The (2 0 -1) facet of Bi4As3S in Pm, no. 6 was studied in r2SCAN+rVV10, where its surface energy equals 0.47 J/m2.
The (0 0 1) facet of Mg4Cd11BeTe16 in I-42m, no. 121 was studied in r2SCAN, where its surface energy equals 0.64 J/m2.
Within r2SCAN+rVV10, the (1 1 0) facet of AgInSeS in Cc, no. 9 is found to have a surface energy of 0.49 J/m2.
The (3 3 1) facet of ScRh2Tl in Fm-3m, no. 225 was studied in r2SCAN, where its surface energy equals 1.55 J/m2.
The (1 0 -1) facet of GaZr6N3 in P21/m, no. 11 was studied in r2SCAN, where its surface energy equals 1.79 J/m2.
The (0 1 0) facet of LaCu4Si2 in Cmmm, no. 65 was studied in r2SCAN, where its surface energy equals 1.43 J/m2.
Within r2SCAN, the (011) surface of Ta6Mo5Ni in Immm (no spin) is found to have a surface energy of 3.10 J/m2.
The (01-1) surface of Au3Sb(NO2)4(NO3)16 in P-1 was studied in r2SCAN+rVV10, where its surface energy equals 0.18 J/m2.
Within r2SCAN, the (11-20) facet of ZrTiAl in P63/mmc, no. 194 is found to have a surface energy of 1.94 J/m2.
The (1 0 0) facet of Ra3GeO5 in I4/mcm, no. 140 was studied in r2SCAN, where its surface energy equals 0.75 J/m2.
The (11-28) surface of CaYCuAs2 in P63mc was studied in r2SCAN, where its surface energy equals 1.09 J/m2.
Within r2SCAN+rVV10, the (0 0 1) facet of BiIn4Te3 in I4/mmm, no. 139 is found to have a surface energy of 0.40 J/m2.
Within r2SCAN, the (1 1 2) facet of YPdSn2 in Cmcm, no. 63 is found to have a surface energy of 0.77 J/m2.
Within r2SCAN+rVV10, the (110) surface of Ca5Ge2N6 in C2/c is found to have a surface energy of 1.21 J/m2.
The (10-11) facet of Li2CuGe2 in R-3m, no. 166 was studied in r2SCAN (remark: perhaps lowered by a distortion), where its surface energy equals 0.26 J/m2.
The (01-18) facet of CrSnO2 in R-3m, no. 166 was studied in r2SCAN, where its surface energy equals 0.66 J/m2.
Within PBEsol, the (0 0 1) facet of β-Rh2As is found to have a surface energy of 1.67 J/m2.
The (2 1 1) facet of TiTaTc2 in Fm-3m, no. 225 was studied in r2SCAN, where its surface energy equals 3.14 J/m2.
The (1 1 0) facet of Sr24Hf5MoO36 in P-3, no. 147 was studied in r2SCAN, where its surface energy equals 0.86 J/m2.
The (112) surface of CeMoN2 in Pnma was studied in r2SCAN, where its surface energy equals 1.60 J/m2.
Within r2SCAN, the (021) surface of Ta4Nb8O28ClF3 in Cmmm is found to have a surface energy of 0.61 J/m2.
The (0 1 2) facet of Y-cesium tin iodide was studied in r2SCAN+rVV10, where its surface energy equals 0.24 J/m2.
The (211) surface of GdNi4In in F-43m was studied in r2SCAN, where its surface energy equals 1.70 J/m2.
The (1 1 0) facet of defect chalcopyrite zinc indium selenide was studied in r2SCAN+rVV10 (remark: may be polar), where its surface energy equals 0.69 J/m2.
Within r2SCAN, the (411) surface of TiFe7 in Im-3m is found to have a surface energy of 2.53 J/m2.
The (3 1 0) facet of La4Si3 in I-43d, no. 220 was studied in PBEsol, where its surface energy equals 1.07 J/m2.
The (11-23) surface of InF3 in R-3c was studied in r2SCAN, where its surface energy equals 0.65 J/m2.
The (01-1) surface of Y16Mo15O44(AsO4) in P-1 was studied in r2SCAN+U, where its surface energy equals 1.56 J/m2.
The (102) surface of LuNi2Si2 in I4/mmm (no spin) was studied in r2SCAN, where its surface energy equals 1.85 J/m2.
Within r2SCAN+rVV10, the (1 2 1) facet of Be2SnSiAs4 in I-4, no. 82 is found to have a surface energy of 1.07 J/m2.
Within r2SCAN+rVV10, the (11-20) facet of Ag3Sb4Te8 in R-3m, no. 166 is found to have a surface energy of 0.47 J/m2.
The (20-21) facet of AlZr3N2 in P63/mmc, no. 194 was studied in r2SCAN+rVV10 (remark: perhaps lowered by a distortion), where its surface energy equals 2.00 J/m2.